## MnCd2S3 [P6_3mc, no. 186]
PBEsol+SOC results
remark: not the ground state
maximum atom-resolved spin moment: 4.320 μ_B
largest magnitude of the atomic orbital moment μL: 0.002 μ_B

## Sr2Fe2OS2Br2 [I4/mmm]
HSE12 results
maximum atom-resolved spin moment: 3.632 μ_B